DFT results

* product complex of the gas-phase protolysis Ir(hfac)(CO)2 + CH3OH → Ir(CH3O)(CO)2 + Hhfac, singlet; Hhfac: hexafluoroacetylacetone (enol), hfac: hexafluoroacetylacetonate: r2SCAN-D4//ωB97X-D3(BJ) (remark: not checked against measurements) H(298 K) − ΣH(free reactants, 298 K) 64.8 kJ mol⁻¹
* the reactant complex of the gas-phase insertion ReCl5 + SiCl2 → Re(SiCl3)Cl4, triplet: ωB97M-V//ωB97X-D3(BJ) (remark: not checked against measurements; strong spin-orbit coupling is left out) H(298 K) − ΣH(free reactants, 298 K) -45.4 kJ mol⁻¹
* reactant complex of the gas-phase ligand exchange Ni(CH2CHCH2)Cp + Al(C2H5)3 → Ni(C2H5)Cp + Al(CH2CHCH2)(C2H5)2, singlet state: r2SCAN-D4//ωB97X-D3(BJ) (remark: not checked against measurements) H(298 K) − ΣH(free reactants, 298 K) -33.4 kJ mol⁻¹
* product complex for the gas-phase abstraction reaction Ga(C2H5)3 + NH2 → Ga(C2H4)(C2H5)2 + NH3, spin multiplicity 2: PW6B95-D3(BJ)//ωB97X-D3(BJ) (remark: not checked against measurements) H(298 K) − ΣH(free reactants, 298 K) -125.5 kJ mol⁻¹